Computed values

Within rVV10, ordered HfSe₁.₂₅S₀.₇₅ in No. 6 (33% unlike-species pairs, Pm ordering) is found to have an energy relative to the Pm ordering with 54% unlike pairs of -1.762 meV per atom.